DFT-r2SCAN gives imiterite (Ag2HgS2) in P21/c a hole effective mass along a* of 0.64 m0, a m*h,b of 2.2 m0 and a c-axis hole effective mass of 2.9 m0.
r2SCAN+U+rVV10 gives Cs2CdCrCl6 in I4/mmm a mh* (ab plane) of 1.9 m0 and a c-axis hole effective mass of 1.1 m0.
DFT-r2SCAN gives AgBa2CuF2Te2 in P-4m2 a mh* (ab plane) of 0.52 m0.
r2SCAN+rVV10 gives BeCrCs2Se4 in Fddd a hole effective mass along a of 1.7 m0, a c-axis hole effective mass of 4.3 m0 and a m*h,b of 13 m0.
DFT-r2SCAN gives glaserite K3NaO8S2 a mh* (ab plane) of 8.3 m0 and a c-axis hole effective mass of 5.5 m0.
r2SCAN+rVV10 predicts that GaS in C2/m has a hole mass 9° off the a-axis of 0.41 m0, a m*h,b of 1.9 m0 and a hole effective mass at 9° from the c* axis of 4.2 m0.
r2SCAN+rVV10 gives Au(O2)F in C2221 a m*h,b of 1.2 m0, a hole effective mass along a of 2.9 m0 and a c-axis hole effective mass of 3.0 m0.
DFT-r2SCAN gives CoGdH6 in R-3m a mh* (ab plane) of 1.3 m0 and a c-axis hole effective mass of 1.1 m0.
r2SCAN+rVV10 predicts that peretaite (CaSb4O4(SO4)2(OH)2·2H2O) has a c-axis hole effective mass of 1.7 m0 and a m*h,b of 11 m0.
r2SCAN+rVV10 gives CeY2S5 in Cmcm a c-axis hole effective mass of 0.48 m0, a m*h,b of 2.2 m0 and a hole effective mass along a of 8.3 m0.
r2SCAN+rVV10 gives RbSeTl in P3m1 a mh* (ab plane) of 1.3 m0 and a c-axis hole effective mass of 0.85 m0.
DFT-r2SCAN predicts that O6RuSbSr in P312 has a mh* (ab plane) of 6.2 m0 and a c-axis hole effective mass of 36 m0.
DFT-r2SCAN predicts that AsLi2RbS4 in I-42m has a mh* (ab plane) of 2.5 m0 and a c-axis hole effective mass of 2.9 m0.
r2SCAN+rVV10 gives B2H14N2Ra in Pnc2 a hole effective mass along a of 1.4 m0 and a m*h,b of 1.5 m0.
DFT-r2SCAN gives TlH2PO3Se in Cm a m*h,b of 0.49 m0, a hole mass 20° off the a-axis of 2.2 m0 and a hole effective mass at 20° from the c* axis of 9.2 m0.
r2SCAN+U gives CoF5Zn in P-1 a mh* at 15° from [1−11] of 0.97 m0, a mh* at 23° from [110] of 4.6 m0 and a mh* at 15° from [10−1] of 17 m0.
r2SCAN+rVV10 gives Au3Rb3Sb2 in R-3m a mh* (ab plane) of 0.79 m0 and a c-axis hole effective mass of 0.34 m0.
DFT-r2SCAN gives Cs4AmO5 in I4 a mh* (ab plane) of 10 m0 and a c-axis hole effective mass of 29 m0.
DFT-r2SCAN gives F6InSb in C2/m a m*h,b of 0.89 m0, a c-axis hole effective mass of 1.1 m0 and a hole effective mass along a* of 6.4 m0.
r2SCAN+rVV10 predicts that Dy2Rb2S6U in C2/m has a m*h,b of 38 m0.
DFT-r2SCAN predicts that Ca3N6SnZr2 in C2/m has a hole mass 14° off the a-axis of 0.81 m0, a m*h,b of 0.88 m0 and a hole effective mass at 14° from the c* axis of 1.2 m0.
DFT-r2SCAN gives Li2O6PuRb2 in R-3m a mh* (ab plane) of 5.2 m0 and a c-axis hole effective mass of 7.2 m0.
DFT-r2SCAN predicts that MgTaF6 in C2/m has a m*h,b of 12 m0 and a hole effective mass mh* at 11° from [001] of 14 m0.
DFT-r2SCAN gives HHoSe in P-6m2 a mh* (ab plane) of 0.17 m0 and a c-axis hole effective mass of 1.0 m0.